Simulation summary

[HSE12] tetragonal Pt9FeCr2 in P4/mmm, no. 123: density of states within about 0.4 eV of the Fermi level = 0.329 states/eV per atom, spin polarisation near the Fermi level = 1.17 %, largest spin moment on one atom = 3.888 μB